Calculated properties

Task: estimate the SevenNet-l3i5 (machine-learned potential) result for ordered Ge₀.₅SiSn₀.₅C [P3m1].
Answer: volume 16 Å³/atom

Q: What does Stillinger-Weber (force field) give for ordered Hg₀.₅Zn₀.₅Se [P3m1] (biaxial ε_∥ = -1%, (0001) plane)?
A: The volume is 25 Å³/atom.

Task: estimate the rev-vdW-DF2 result for ordered PbS₀.₃₇₅Se₀.₆₂₅ [Pm] (biaxial ε_∥ = +0.8%, (001) plane).
Answer: volume 29 Å³/atom

Task: estimate the SevenNet-0 (machine-learned potential) result for TaBa₂ScO₆ [P4/mmm].
Answer: volume 14 Å³/atom